formula & space group & system & functional & remark & result \\
\hline
rutile germanium oxide & P42/mnm, no. 136 & interstitial aluminum atom, charge state +3, free-carrier scattering neglected, defect concentration 1 × 10²⁰ cm⁻³ & r2SCAN + T-matrix and Boltzmann transport & this method missed its lab check on dopants that give free carriers; the defect's scattering is probably a little low & average defect scattering rate of 1.5 THz phonons from the force-constant difference alone 4.6 ns⁻¹; average defect scattering rate of 2 THz phonons from the force-constant difference alone 17 ns⁻¹; average defect scattering rate of 3 THz phonons from the force-constant difference alone 100 ns⁻¹; average defect scattering rate of 4 THz phonons from the force-constant difference alone 290 ns⁻¹; average defect scattering rate of 6 THz phonons from the force-constant difference alone 160 ns⁻¹; average defect scattering rate of 8 THz phonons from the force-constant difference alone 160 ns⁻¹ \\
monoclinic HfO2 & P21/c & Au on Hf's site, charge -3, Au relaxed off the site, like an interstitial beside a vacancy, no free-carrier scattering, 1e20 defects/cm³ & PBEsol (partly with r2SCAN force constants) + T-matrix and Boltzmann transport & the same calculation in r2SCAN missed its lab check on dopants that give free carriers; the defect's scattering is probably a little low; the host's anharmonic force constants fit less well than usual & average defect scattering rate of 1.5 THz phonons from the force-constant difference alone 140 ns⁻¹; average defect scattering rate of 2 THz phonons from the force-constant difference alone 140 ns⁻¹; average defect scattering rate of 3 THz phonons from the force-constant difference alone 120 ns⁻¹; average defect scattering rate of 4 THz phonons from the force-constant difference alone 110 ns⁻¹; average defect scattering rate of 6 THz phonons from the force-constant difference alone 140 ns⁻¹; average defect scattering rate of 8 THz phonons from the force-constant difference alone 160 ns⁻¹ \\
magnesia (MgO) & - & palladium dopant on a magnesium site, defect conc. 1E20/cm³, zero charge, 2 unpaired e⁻ & r2SCAN + T-matrix and Boltzmann transport & this method missed its lab check; leaves out scattering by the defect's spin or reorientation & average defect scattering rate of 2 THz phonons from the force-constant difference alone 0.15 ns⁻¹; average defect scattering rate of 3 THz phonons from the force-constant difference alone 0.71 ns⁻¹; average defect scattering rate of 4 THz phonons from the force-constant difference alone 2.2 ns⁻¹; average defect scattering rate of 6 THz phonons from the force-constant difference alone 9.9 ns⁻¹; average defect scattering rate of 8 THz phonons from the force-constant difference alone 32 ns⁻¹; average defect scattering rate of 12 THz phonons from the force-constant difference alone 110 ns⁻¹ \\
beta-gallia & C2/m, no. 12 & cadmium dopant on a gallium site, octahedral Ga site, -1 charge state, free-carrier scattering neglected, defect concentration 1×10²⁰ cm⁻³ & HSE06 (partly with r2SCAN force constants) + T-matrix and Boltzmann transport & the same calculation in r2SCAN missed its lab check on dopants that give free carriers; the defect's scattering is probably a little low; the longest shear waves are probably too slow & average defect scattering rate of 1 THz phonons from the force-constant difference alone 0.16 ns⁻¹ \\
indium gallium zinc oxide (ZnInGaO4) & R3m, no. 160 & zirconium dopant on a zinc site, ordered host, 1×10²⁰ defects per cm³ in charge state +2, excluding free-carrier scattering & PBEsol (partly with r2SCAN force constants) + T-matrix and Boltzmann transport & the same calculation in r2SCAN missed its lab check on dopants that give free carriers; the defect's scattering is probably a little low; the real, disordered material conducts heat much less well & average defect scattering rate of 0.5 THz phonons from the force-constant difference alone 0.014 ns⁻¹; average defect scattering rate of 1.5 THz phonons from the force-constant difference alone 1.6 ns⁻¹ \\
indium(III) arsenide (InAs) & - & lanthanum dopant on an indium site, uncharged defects, concentration 1×10^20 cm^-3 & PBEsol (partly with r2SCAN force constants) + T-matrix and Boltzmann transport & the same calculation in r2SCAN missed its lab check; from a small supercell, whose images affect the defect strongly; the host's gap nearly or wholly closes in this functional & average defect scattering rate of 0.5 THz phonons from the force-constant difference alone 2.0 ns⁻¹; average defect scattering rate of 1 THz phonons from the force-constant difference alone 110 ns⁻¹; average defect scattering rate of 1.5 THz phonons from the force-constant difference alone 60 ns⁻¹; average defect scattering rate of 2 THz phonons from the force-constant difference alone 42 ns⁻¹ \\
alpha-Al2O3 & R-3c & H on O's site, charge -2, 1 unpaired electron, H relaxed off the site, like an interstitial beside a vacancy, no free-carrier scattering, 1e20 defects/cm³ & HSE06 (partly with r2SCAN force constants) + T-matrix and Boltzmann transport & the same calculation in r2SCAN missed its lab check on dopants that give free carriers; the defect's scattering is probably a little low; leaves out scattering by the defect's spin or reorientation & average defect scattering rate of 2 THz phonons from the force-constant difference alone 5.5 ns⁻¹; average defect scattering rate of 3 THz phonons from the force-constant difference alone 65 ns⁻¹; average defect scattering rate of 4 THz phonons from the force-constant difference alone 260 ns⁻¹; average defect scattering rate of 6 THz phonons from the force-constant difference alone 220 ns⁻¹; average defect scattering rate of 8 THz phonons from the force-constant difference alone 190 ns⁻¹; average defect scattering rate of 12 THz phonons from the force-constant difference alone 220 ns⁻¹ \\
zinc(II) oxide (ZnO) & - & cerium dopant on a zinc site, charge state +2, free-carrier scattering neglected, defect concentration 1 × 10²⁰ cm⁻³ & HSE06 (partly with r2SCAN force constants) + T-matrix and Boltzmann transport & the same calculation in r2SCAN missed its lab check on dopants that give free carriers; the defect's scattering is probably a little low & average defect scattering rate of 1.5 THz phonons from the force-constant difference alone 61 ns⁻¹; average defect scattering rate of 2 THz phonons from the force-constant difference alone 74 ns⁻¹; average defect scattering rate of 3 THz phonons from the force-constant difference alone 76 ns⁻¹; average defect scattering rate of 4 THz phonons from the force-constant difference alone 62 ns⁻¹ \\
silicon (Si) & - & substitutional selenium impurity, uncharged defects, concentration 1×10^20 cm^-3 & r2SCAN + T-matrix and Boltzmann transport & this method missed its lab check; rough, as its electronic state depends on the k-points; sensitive to a small gap between the defect's levels & average defect scattering rate of 1 THz phonons from the force-constant difference alone 0.35 ns⁻¹; average defect scattering rate of 1.5 THz phonons from the force-constant difference alone 2.1 ns⁻¹; average defect scattering rate of 2 THz phonons from the force-constant difference alone 8.3 ns⁻¹; average defect scattering rate of 3 THz phonons from the force-constant difference alone 120 ns⁻¹; average defect scattering rate of 4 THz phonons from the force-constant difference alone 130 ns⁻¹; average defect scattering rate of 6 THz phonons from the force-constant difference alone 84 ns⁻¹ \\
cubic boron arsenide & F-43m, no. 216 & titanium dopant on a boron site, net charge -1, 2 unpaired e⁻, Ti relaxes off-site to a V-Ti_i-like complex, 1E20 defects/cc, no scattering by free electrons or holes & PBEsol (partly with r2SCAN force constants) + T-matrix and Boltzmann transport & the same calculation in r2SCAN missed its lab check on dopants that give free carriers; leaves out scattering by the defect's spin or reorientation; from a small supercell, whose images affect the defect strongly; sensitive to a small gap between the defect's levels & average defect scattering rate of 1.5 THz phonons from the force-constant difference alone 1.1 ns⁻¹; average defect scattering rate of 2 THz phonons from the force-constant difference alone 5.5 ns⁻¹; average defect scattering rate of 3 THz phonons from the force-constant difference alone 180 ns⁻¹; average defect scattering rate of 4 THz phonons from the force-constant difference alone 120 ns⁻¹; average defect scattering rate of 6 THz phonons from the force-constant difference alone 160 ns⁻¹; average defect scattering rate of 8 THz phonons from the force-constant difference alone 100 ns⁻¹ \\
germanium (Ge) & - & substitutional manganese impurity, defect conc. 1E20/cm³, zero charge, 3 unpaired e⁻ & r2SCAN + T-matrix and Boltzmann transport & this method missed its lab check; leaves out scattering by the defect's spin or reorientation & average defect scattering rate of 0.5 THz phonons from the force-constant difference alone 0.22 ns⁻¹; average defect scattering rate of 1 THz phonons from the force-constant difference alone 5.4 ns⁻¹; average defect scattering rate of 1.5 THz phonons from the force-constant difference alone 94 ns⁻¹; average defect scattering rate of 2 THz phonons from the force-constant difference alone 110 ns⁻¹; average defect scattering rate of 3 THz phonons from the force-constant difference alone 71 ns⁻¹; average defect scattering rate of 4 THz phonons from the force-constant difference alone 16 ns⁻¹ \\
gallium(III) arsenide (GaAs) & - & iridium dopant on a gallium site, q = +1, 1 unpaired spin, defect density 1e20 cm⁻³, without phonon-carrier scattering & r2SCAN + T-matrix and Boltzmann transport & this method missed its lab check on dopants that give free carriers; the defect's scattering is probably a little low; leaves out scattering by the defect's spin or reorientation; rough, as its electronic state depends on the k-points & average defect scattering rate of 0.5 THz phonons from the force-constant difference alone 0.57 ns⁻¹; average defect scattering rate of 1 THz phonons from the force-constant difference alone 30 ns⁻¹; average defect scattering rate of 1.5 THz phonons from the force-constant difference alone 170 ns⁻¹; average defect scattering rate of 2 THz phonons from the force-constant difference alone 50 ns⁻¹; average defect scattering rate of 3 THz phonons from the force-constant difference alone 52 ns⁻¹; average defect scattering rate of 4 THz phonons from the force-constant difference alone 8.8 ns⁻¹ \\
4H-silicon carbide & - & scandium dopant on a carbon site, 4H polytype, Sc on the hexagonal C site and relaxed off it, resembling an interstitial next to a vacancy, q = +3, 2 unpaired electrons, carrier scattering excluded, 1e20 defects/cm³ & HSE06 (partly with r2SCAN force constants) + T-matrix and Boltzmann transport & the same calculation in r2SCAN missed its lab check on dopants that give free carriers; the defect's scattering is probably a little low; leaves out scattering by the defect's spin or reorientation; from a small supercell, whose images affect the defect strongly & average defect scattering rate of 2 THz phonons from the force-constant difference alone 0.79 ns⁻¹; average defect scattering rate of 3 THz phonons from the force-constant difference alone 5.8 ns⁻¹; average defect scattering rate of 4 THz phonons from the force-constant difference alone 43 ns⁻¹; average defect scattering rate of 6 THz phonons from the force-constant difference alone 230 ns⁻¹; average defect scattering rate of 8 THz phonons from the force-constant difference alone 180 ns⁻¹; average defect scattering rate of 12 THz phonons from the force-constant difference alone 210 ns⁻¹ \\
zinc(II) selenide (ZnSe) & - & silicon dopant on a zinc site, charge state +2, free-carrier scattering neglected, defect concentration 1 × 10²⁰ cm⁻³ & HSE06 (partly with r2SCAN force constants) + T-matrix and Boltzmann transport & the same calculation in r2SCAN missed its lab check on dopants that give free carriers; the defect's scattering is probably a little low & average defect scattering rate of 0.5 THz phonons from the force-constant difference alone 0.028 ns⁻¹; average defect scattering rate of 1 THz phonons from the force-constant difference alone 0.60 ns⁻¹; average defect scattering rate of 1.5 THz phonons from the force-constant difference alone 11 ns⁻¹; average defect scattering rate of 2 THz phonons from the force-constant difference alone 73 ns⁻¹; average defect scattering rate of 3 THz phonons from the force-constant difference alone 56 ns⁻¹ \\
zinc-blende Ge0.5Si0.5 & F-43m, no. 216 & oxygen dopant on a germanium site, charge state -1, 1 unpaired e⁻, O relaxed off-site like an interstitial next to a vacancy, ordered model, free-carrier scattering excluded, Nd = 1×10²⁰ cm⁻³ & HSE06 (partly with r2SCAN force constants) + T-matrix and Boltzmann transport & the same calculation in r2SCAN missed its lab check on dopants that give free carriers; leaves out scattering by the defect's spin or reorientation; from a small supercell, whose images affect the defect strongly; the real, disordered material conducts heat much less well & average defect scattering rate of 0.5 THz phonons from the force-constant difference alone 0.072 ns⁻¹; average defect scattering rate of 1 THz phonons from the force-constant difference alone 1.4 ns⁻¹; average defect scattering rate of 1.5 THz phonons from the force-constant difference alone 14 ns⁻¹; average defect scattering rate of 2 THz phonons from the force-constant difference alone 170 ns⁻¹; average defect scattering rate of 3 THz phonons from the force-constant difference alone 110 ns⁻¹; average defect scattering rate of 4 THz phonons from the force-constant difference alone 120 ns⁻¹ \\